With DFT-LDA, we obtain for Mg4VN4 (P-43m) a magnetization M of 0.11 Bohr magnetons per atom. Calculations on ordered AlP0.5As0.25Sb0.25 (Pmm2) (+1.5% uniaxial strain along [001]) with GGA-PBEsol yield an a of 4.006 Å, a cell length b of 8.021 Å, a unit-cell edge length c of 5.767 Å, a ρ_calc of 3.285 g/cc, a mean nearest-neighbour distance of 2.438 Å and a minimum first-shell distance around Al of 2.409 Å. With GGA-PBEsol, we obtain for ordered Al0.5Ga0.5Sb0.25As0.75 (Pm) a ΔEf of -0.30 eV per atom. Calculations on GaAlP2 (P-4m2) (+3% uniaxial strain along [100]) with GGA-PBEsol yield a volume of 20.6 Å3/atom.